We ran r²SCAN on Mg_i in bixbyite indium oxide and found that its interstitial magnesium binding energy is -0.35 eV, its insertion voltage for a single Mg atom is -0.18 V, its volume change on inserting one Mg atom is 15.9 Å^3 and its change in total magnetic moment of the cell on adding one Mg atom is 0.00 μB. We ran r²SCAN on Mg_i in WC-type vanadium nitride in P-6m2 (remark: with a doubt in its output) and found that its interstitial magnesium binding energy is -9.92 eV.